First-principles data

compound  symmetry  theory  result
CuAu8  I4/mmm, tetragonal  r²SCAN  E_form -0.01 eV/atom
LaY2Ge4  Immm, orthorhombic  r²SCAN  V/N 23.2 Å³ per atom